[DFT-PBEsol] β-molybdenum digermanide: mean density of states in a window of roughly ±0.4 eV centred on EF = 0.256 states/eV per atom, highest phonon frequency at q = 0 for the cell used in the calculation = 264.2 cm^-1